Computed values

MACE-MPA-0 (machine-learned potential) run on Zn2InPO2 [I4/mmm] finished: formation enthalpy = -0.8 eV atom⁻¹